GGA-PBEsol gives InNiF6 (10-10) [R-3, No. 148] (4.4 Å film) an electron affinity of 8.4 eV.
r²SCAN predicts that the (001) surface of ZrIr4Sn6 [I-42m] (4.8 Å film) has a workfunction of 4.7 eV.
GGA-PBEsol predicts that La3NbO7 [C222_1, No. 20] has an enthalpy of formation of -3.4 eV per atom.
optB88-vdW gives Al_{Pt} (next to 3 Pt and 3 Te) in Pt2Te3 [C2/m, No. 12] (1 in 12) (remark: doubtful: it includes the strain energy of another functional's geometry) a substitution energy of 0.0 eV.
GGA-PBEsol predicts that the (11-20) surface of InCrO2 [R-3m] (4.5 Å film) has a specific surface energy of 1.6 J/m2.
r²SCAN predicts that F_{O} (site 3 of 4) in Be2La2O5 [C2/c, No. 15] (1 in 20) has a lattice parameter a of 7.538 angstrom, a lattice constant b of 7.379 angstrom, a lattice constant c of 7.448 angstrom, an avg. dopant–NN distance (2 neighbors) of 1.854 angstrom and a per-atom volume change ΔV/V0 of 0.661 %.
TASK predicts that Cr substituting for V in Ca3VN3 [Cmcm] (1 in 4) has a total spin moment ms of the cell of 1 μB and a highest spin magnetic moment among all atomic sites of 1.129 μB.
LDA predicts that Zn_{In} in Sc2InC [R-3m, No. 166] (1 in 7) (remark: doubtful: it includes the strain energy of another functional's geometry) has a substitution energy of 1.0 eV.